{"formula": "Pt2 Si3", "sg": "No. 194", "xc": "r2SCAN meta-GGA", "real permittivity ε′ at 633 nm": -0.29}
{"formula": "spinel Ni₃O₄", "xc": "r2SCAN+U", "real permittivity ε′ at 633 nm": -0.63}